Calculated properties

crystal	functional	remark	shortest interatomic distance to Mn at the equilibrium adsorption site (lowest in energy) [angstrom]	adatom height at the lowest-energy site, relative to the outermost atom of the clean surface [angstrom]	q_Bader at the most stable adsorption site [e]	unsigned Hirshfeld spin moment of the adatom in its ground-state adsorption site [μB]
a single Ru adatom on Mo(110) with Mn in a quarter of its top layer	GGA-PBEsol	the added element's arrangement is assumed	2.20	1.50	-0.55	0.07